According to r2SCAN, V_Ga close to the coherent Al0.25Ga0.75N/GaN(0001) heterointerface, Al0.25Ga0.75N strained to GaN (3.6-Å depth in GaN relative to interface 1, (0001) (Ga-polar) GaN face adjoining Al0.25Ga0.75N, bonded to 4 N atoms) (remark: one site in one model; the defect moves or rebonds away from this site; includes a wider rearrangement of the stack; the same calculation in HSE06 missed its lab check) has a disproportionation energy U_eff for 2 D^q → D^(q+1) + D^(q−1), q = +3 of 0.80 eV.

According to TASK, N replacing O near the interface between an Al2O3 overlayer and Al0.25Ga0.75N(0001) (1.0 Å from interface 1 into the amorphous Al2O3 layer, Ga-polar Al0.25Ga0.75N(0001) in contact with a-Al2O3, site with 2 Al, 1 Ga nearest neighbours) (remark: one site in one model; includes a wider rearrangement of the stack; not converged with the cell's size; the same calculation in HSE06 missed its lab check) has a disproportionation energy U_eff for 2 D^q → D^(q+1) + D^(q−1), q = +1 of -0.97 eV.

According to TASK, interstitial hydrogen near the SiO2-on-Si0.5Ge0.5(001) interface, Si0.5Ge0.5 strained to Si (host a-SiO2, depth from interface 2: 0.4 Å, bonded neighbors: 1 Si at q = +1, 1 Si at q = -1) (remark: one site in one model; includes a wider rearrangement of the stack; its rebonding leaves an atom further out short of a bond; its depth differs with its charge; the same calculation in HSE06 missed its lab check) has a disproportionation energy U_eff for 2 D^q → D^(q+1) + D^(q−1), q = 0 of 0.28 eV.

At the r2SCAN level, Zn-on-Hf substitutional defect near the amorphous HfO2/amorphous InGaZnO4 heterointerface (z = 2.6 Å into a-HfO2 (z = 0 at interface 2), bonding neighbors: 6 O) (remark: one site in one model; includes a wider rearrangement of the stack; the same calculation in HSE06 missed its lab check) shows a disproportionation energy U_eff for 2 D^q → D^(q+1) + D^(q−1), q = -1 of -0.20 eV.

At the HSE06 level, a near-interface Si vacancy at SiO2 on Si(001) (model 3) (Δz = 4.9 Å into Si from interface 1, site with coordination 4 (all Si)) (remark: one site in one model; a nearby site is lower; a lower state of another sort isn't counted; a broken-symmetry spin state; this method missed its lab check) shows a disproportionation energy U_eff for 2 D^q → D^(q+1) + D^(q−1), q = +1 of 0.36 eV, a disproportionation energy U_eff for 2 D^q → D^(q+1) + D^(q−1), q = 0 of 0.54 eV and a disproportionation energy U_eff for 2 D^q → D^(q+1) + D^(q−1), q = -1 of 0.16 eV.

At the TASK level, an interstitial H atom close to the interface of amorphous HfO2 with single-layer WS2 (0.4 Å on the monolayer WS2 side of interface 2, bonded to 1 oxygen at charge +1 but to 1 hafnium at charge -1) (remark: one site in one model; the same calculation in HSE06 missed its lab check) shows a disproportionation energy U_eff for 2 D^q → D^(q+1) + D^(q−1), q = 0 of -2.89 eV.

At the HISS level, near-interfacial V_O in an amorphous ZrO2/Al2O3 bilayer, both layers amorphous (z = 4.1 Å into a-Al2O3 (z = 0 at interface 1), bonding neighbors: 3 Al) (remark: one site in one model; a nearby site is lower; a lower state of another sort isn't counted; includes a wider rearrangement of the stack; not converged with the cell's size; a lower structure may be missing; the same calculation in HSE06 missed its lab check) shows a disproportionation energy U_eff for 2 D^q → D^(q+1) + D^(q−1), q = +1 of 0.13 eV.

At the HISS level, C_i near the interface of nitrided SiO2 with polar-face 4H-SiC (1.8 Å into the amorphous SiO2 from interface 1, the Si face, (0001), of 4H-SiC against nitrided SiO2, bonded to 1 C + 1 H at charge +2, bonded to 1 C + 2 Si at charge -2) (remark: one site in one model; the defect moves or rebonds away from this site; not converged with the cell's size; the same calculation in HSE06 missed its lab check) shows a disproportionation energy U_eff for 2 D^q → D^(q+1) + D^(q−1), q = -1 of 0.17 eV.

At the HSE06 level, near-interfacial V_O in an amorphous La2O3/SiO2 bilayer, both layers amorphous (z = 2.2 Å into a-La2O3 (z = 0 at interface 2), bonding neighbors: 4 La) (remark: one site in one model; a nearby site is lower; a lower state of another sort isn't counted; not converged with the cell's size; a lower structure may be missing; this method missed its lab check) shows a disproportionation energy U_eff for 2 D^q → D^(q+1) + D^(q−1), q = +1 of 0.14 eV.

According to TASK, near-interfacial H_i defect in an a-La2O3/a-HfO2 stack (5.3 Å from interface 2 in a-La2O3, coordinated by 1 La and 1 O in the +1 charge state and by 3 La in the -1 charge state) (remark: one site in one model; includes a wider rearrangement of the stack; the H stays a proton, with its electrons on the stack's own atoms; the same calculation in HSE06 missed its lab check) has a disproportionation energy U_eff for 2 D^q → D^(q+1) + D^(q−1), q = 0 of -3.37 eV.

According to r2SCAN, an N vacancy near the interface of SiO2 on the polar faces of Al0.25Ga0.75N (0.7 Å into the Al0.25Ga0.75N from interface 2, the N face, (000-1), of Al0.25Ga0.75N against SiO2, at a site bonded to 1 Al + 2 Ga + 1 Si) (remark: one site in one model; the defect moves or rebonds away from this site; includes a wider rearrangement of the stack; its rebonding leaves an atom further out short of a bond; the same calculation in HSE06 missed its lab check) has a disproportionation energy U_eff for 2 D^q → D^(q+1) + D^(q−1), q = +2 of -1.29 eV and a disproportionation energy U_eff for 2 D^q → D^(q+1) + D^(q−1), q = +1 of 2.85 eV.

According to HSE06, interstitial H near the interface of HfO2 on Si(001) (0.6 Å into the amorphous HfO2 from interface 2, the lower (001) face of Si against HfO2, bonded to 1 O at charge +1, bonded to 1 Si at charge -1) (remark: one site in one model; this method missed its lab check) has a disproportionation energy U_eff for 2 D^q → D^(q+1) + D^(q−1), q = 0 of -1.77 eV.

At the r2SCAN+rVV10 level, Mo_Al near the interface of monolayer MoS2 capped with amorphous Al2O3 (z = 5.0 Å into a-Al2O3 (z = 0 at interface 1), bonding neighbors: 4 O) (remark: one site in one model; includes a wider rearrangement of the stack; not converged with the cell's size; the same calculation in HSE06 missed its lab check) shows a disproportionation energy U_eff for 2 D^q → D^(q+1) + D^(q−1), q = +2 of 1.28 eV.

According to TASK, near-interfacial O_i defect in an a-SiO2/a-InGaZnO4 stack (1.8 Å into the amorphous InGaZnO4 from interface 1, bonded to 1 In + 1 Si + 1 Zn at charge +2, bonded to 1 In + 1 Si + 1 Zn at charge -2) (remark: one site in one model; the defect moves or rebonds away from this site; not converged with the cell's size; its depth differs with its charge; the same calculation in HSE06 missed its lab check) has a disproportionation energy U_eff for 2 D^q → D^(q+1) + D^(q−1), q = +1 of 0.20 eV.

At the HSE06 level, interstitial H near the interface of amorphous HfO2 on amorphous SiO2 (4.0 Å into the amorphous HfO2 from interface 1, bonded to 1 O at charge +2, bonded to 3 Hf at charge -1) (remark: one site in one model; the H stays a proton, with its electrons on the stack's own atoms; not converged with the cell's size; this method missed its lab check) shows a disproportionation energy U_eff for 2 D^q → D^(q+1) + D^(q−1), q = +1 of 5.40 eV.

According to r2SCAN, nitrogen vacancy near the HfO2/GaN(0001) interface (1.5 Å deep in GaN from interface 1, the Ga-polar (0001) face of GaN in contact with HfO2, 4-fold Ga coordinated) (remark: one site in one model; the defect moves or rebonds away from this site; includes a wider rearrangement of the stack; not converged with the cell's size; the same calculation in HSE06 missed its lab check) has a disproportionation energy U_eff for 2 D^q → D^(q+1) + D^(q−1), q = +2 of -0.25 eV.

According to TASK, near-interfacial Ga_i defect in an a-HfO2/a-In3GaZn2O8 stack (3.5 Å into the amorphous HfO2 from interface 1, bonded to 5 O at charge +3, bonded to 1 Hf + 3 O at charge +1) (remark: one site in one model; not converged with the cell's size; the same calculation in HSE06 missed its lab check) has a disproportionation energy U_eff for 2 D^q → D^(q+1) + D^(q−1), q = +2 of -0.98 eV.

At the HISS level, an As-vacancy defect near the interface of pseudomorphically strained In0.5Al0.5As on In0.5Ga0.5As(001) (9.5 angstroms inside the In0.5Ga0.5As from interface 2, at a site with 2 Ga and 2 In bonds) (remark: one site in one model; the same calculation in HSE06 missed its lab check) shows a disproportionation energy U_eff for 2 D^q → D^(q+1) + D^(q−1), q = +2 of -0.57 eV and a disproportionation energy U_eff for 2 D^q → D^(q+1) + D^(q−1), q = +1 of 1.39 eV.

According to TASK, a Si vacancy near the interface of Al2O3 on Si(001) (8.6 Å into the Si from interface 2, the lower (001) face of Si against Al2O3, at a site bonded to 4 Si) (remark: one site in one model; a broken-symmetry spin state; the same calculation in HSE06 missed its lab check) has a disproportionation energy U_eff for 2 D^q → D^(q+1) + D^(q−1), q = 0 of 0.61 eV.

At the TASK level, an In-vacancy defect near the interface of pseudomorphically strained In0.5Ga0.5As on InP(001) (5.1 Å inside the In0.5Ga0.5As layer from interface no. 1, 4-fold As coordination) (remark: one site in one model; the defect moves or rebonds away from this site; the same calculation in HSE06 missed its lab check) shows a disproportionation energy U_eff for 2 D^q → D^(q+1) + D^(q−1), q = -1 of 0.44 eV.

According to HSE06 (relaxed in HSE06), an interstitial O2 molecule in 1:4:1 amorphous In-Ga-Zn oxide (ratio In:Ga:Zn) (mean of void-adjacent sites) (remark: a learned potential made the glass; not checked against measurements, and a related check on crystals missed) has a U_eff of 0.12 eV.

At the r2SCAN level, the •Ge≡Ge3 defect near the GeO2/Ge(110) interface (0.9 Å deep in Ge, measured from interface 1) (remark: one site in one model; the same calculation in HSE06 failed its lab check on Si and SiC) shows a disproportionation energy U_eff for 2 D^q → D^(q+1) + D^(q−1), q = 0 of 0.30 eV.

At the HISS level, V_Ga close to the coherent Al0.5Ga0.5N/GaN(0001) heterointerface, Al0.5Ga0.5N strained to GaN (Ga-polar (0001) GaN/Al0.5Ga0.5N interface 1, 4.1 Å into the Al0.5Ga0.5N, site with 4 N bonds) (remark: one site in one model; the defect moves or rebonds away from this site; a broken-symmetry spin state; the same calculation in HSE06 missed its lab check) shows a disproportionation energy U_eff for 2 D^q → D^(q+1) + D^(q−1), q = +2 of -1.25 eV and a disproportionation energy U_eff for 2 D^q → D^(q+1) + D^(q−1), q = +1 of 1.28 eV.

According to TASK, a near-interfacial O vacancy in the Al2O3/GaAs(001) heterostructure (As-terminated substrate) (1.8 Å deep in a-Al2O3 from interface 1 (top As-terminated (001) surface of GaAs), 3-fold Al-coordinated site) (remark: one site in one model; the same calculation in HSE06 missed its lab check) has a disproportionation energy U_eff for 2 D^q → D^(q+1) + D^(q−1), q = -1 of 0.01 eV.